Simulation summary

Ba2Ti2S5O (space group I4/mmm) was studied in BLYP (remark: doubtful: the cell and its end members may not have kept one structure), where its mixing enthalpy with respect to Pm-3m BaTiO3 and Pm-3m BaTiS3 equals 37.58 meV per atom.